Simulation summary

compound & symmetry & case & theory & remark & surface energy γ [J m-2] \\
\hline
Mo3NbTa2(110) slab & No. 123 & 6.8 Å film & HSE06 & doubtful: it includes the strain energy of another functional's geometry & 3.07 \\
AgCuZn2(100) slab & No. 119 & 3.7 Å film & HSE06 & doubtful: it includes the strain energy of another functional's geometry & 1.06 \\